Calculated properties

LAK on r²SCAN geometries predicts that an O atom (bonded to 1 Ga and 3 Zn; 3.20 Å from the defect) at an O vacancy holding two H (charge +2; as one H on metal and a hydroxyl; the missing O was bonded to 2 In, 1 Ga and 1 Zn; nearest metals Ga at 1.9 Å, Zn at 2.1 Å, In at 2.3 Å, In at 2.5 Å and Zn at 3.3 Å) in a-InGaZnO4 cooled at a rate of 3 × 10¹² K/s (remark: such values missed their lab check; a learned potential made the glass) has a ¹⁷O C_Q of 2.59 MHz.

DFT-PBEsol gives the band of the bend of CH bonded to two C (the 4th highest in wavenumber of 7 such; 2 modes per cell) at the reacting site after the step O-H* + SiPh(OMe)3 → O-SiPh(OMe)2* + MeOH on α-cristobalite SiO2(101) with 4.9 single silanols per nm² (1.6 nm² cell) (remark: not checked against measurements; the product may have lower forms) a surface-normal component of the infrared intensity per cell of 0.1 km/mol.